| compound | case | theory | remark | ⁶⁷Zn quadrupole coupling constant (C_Q) [MHz] |
|---|---|---|---|---|
| a-InGaZnO4 cooled at a rate of 270 × 10¹² K/s | Zn atom (bonded to 4 O; 3.82 Å from the defect) at an O vacancy holding one H (charge -1; as H on metal; the missing O was bonded to 2 In and 1 Ga; nearest metals Ga at 1.6 Å, In at 2.1 Å, In at 2.7 Å, Ga at 3.5 Å and Ga at 3.6 Å) | HSE06 on r2SCAN geometries | such values missed their lab check; a learned potential made the glass; it may ionize in a larger cell; metals trap two of the electrons, and in HSE06 such forms are almost never as stable as charge +1 | 13.3 |